formula & case & functional & remark & log10 θ_mol,eq (fractional, non-reactive) at 250 °C \\
\hline
a-HfO2 slab with 6.7 surface OH per nm² & trichloro(cyclopentadienyl)hafnium adsorbed on a full inhibitor layer of acetylacetone (enol) (bound by Hacac + OH* → C5H7O2* + H2O; 3.3 per nm²), less one molecule per cell,, 1.19 nm² cell, gas at 10 Pa & transition-state theory on HSE06-D3(BJ)//r2SCAN+rVV10 & not checked against measurements; one patch of a glass that a learned potential made; with estimated vibrations & -8.5 \\